First-principles data

We ran HSE on Sn on Hf's site next to Sr on Hf's site in monoclinic HfO2 (space group P21/c) (remark: some electrons of Sn_Hf–Sr_Hf(-4) may be the host's own) and found that its Eb (EF at the CBM, positive means attraction) is -0.61 eV.